Within r²SCAN, Ag1 Al1 Se4 Sn1 (space group #82) is found to have an orientationally averaged refractive index in the long-wavelength limit of 2.631.

F1 La1 Se1 (space group #166) was studied in GGA-PBEsol, where its orientationally averaged refractive index in the long-wavelength limit equals 2.329 and its Δn (ne − no) equals 0.053.

Within GGA-PBEsol, HfPbSi2O8 (space group I-4m2) is found to have an orientationally averaged refractive index in the long-wavelength limit of 2.168.

Within GGA-PBEsol, Rb2TaNbO6 (space group R3m) is found to have an orientationally averaged refractive index in the long-wavelength limit of 2.352 and a Δn (ne − no) of -0.073.

Within GGA-PBEsol, Hf1 Lu2 Mg1 O6 (space group #148) is found to have an orientationally averaged refractive index in the long-wavelength limit of 2.042 and a Δn (ne − no) of -0.251.

Within GGA-PBEsol, ordered BiOCl₀.₅I₀.₅ (space group #99) is found to have an orientationally averaged refractive index in the long-wavelength limit of 2.656 and a Δn (ne − no) of -0.425.

Within GGA-PBEsol, Mg1 N2 Zr1 (space group #166) (at 5 GPa) is found to have an orientationally averaged refractive index in the long-wavelength limit of 2.982.

O4 Si1 Zn2 (space group #121) was studied in GGA-PBEsol, where its orientationally averaged refractive index in the long-wavelength limit equals 1.813 and its Δn (ne − no) equals -0.009. As measured, O4 Si1 Zn2 (willemite, R-3) has a size of the birefringence of 0.03 (at 589 nm). As measured, O4 Si1 Zn2 (β) has a refractive index of 1.7 (at 589 nm, mean index).

ordered RbNaS₀.₅Te₀.₅ (space group #99) was studied in GGA-PBEsol, where its orientationally averaged refractive index in the long-wavelength limit equals 2.015.

Within GGA-PBEsol, Li1 Te2 Y1 (space group #164) is found to have an orientationally averaged refractive index in the long-wavelength limit of 3.162.

Ba3 S1 Se2 (space group #71) was studied in GGA-PBEsol, where its orientationally averaged refractive index in the long-wavelength limit equals 2.311.

Al1 In1 S3 (space group #161) was studied in GGA-PBEsol, where its orientationally averaged refractive index in the long-wavelength limit equals 2.889.

Within GGA-PBEsol, ordered Mg₀.₇₅Hg₀.₂₅S (space group #215) is found to have an orientationally averaged refractive index in the long-wavelength limit of 2.266 and a Δn (ne − no) of 0.000.

Within r²SCAN, cubic AlP (+3% biaxial strain in the (111) plane) is found to have an orientationally averaged refractive index in the long-wavelength limit of 2.725 and a Δn (ne − no) of -0.051. As measured, unstrained AlP (F-43m) has a refractive index of 2.85 (at 630 nm).

Within GGA-PBEsol, MgZnGa4O8 (space group R3m) is found to have an orientationally averaged refractive index in the long-wavelength limit of 2.036 and a Δn (ne − no) of -0.028. As measured, Zn0.5Mg0.5Ga2O4 (alloy, spinel, Fd-3m) has a refractive index of 1.935 (single crystal, at 800 nm, ellipsometry).

Be1 Cd1 S1 Se1 (space group #25) was studied in GGA-PBEsol, where its orientationally averaged refractive index in the long-wavelength limit equals 2.553.

Within GGA-PBEsol, O4 Si1 Ti1 (space group #13) is found to have an orientationally averaged refractive index in the long-wavelength limit of 2.407.

Within GGA-PBEsol, Cs2ZnF4 (space group I4/mmm) is found to have an orientationally averaged refractive index in the long-wavelength limit of 1.606 and a Δn (ne − no) of -0.011.

Al1 Bi1 S3 (space group #11) was studied in GGA-PBEsol, where its orientationally averaged refractive index in the long-wavelength limit equals 3.018.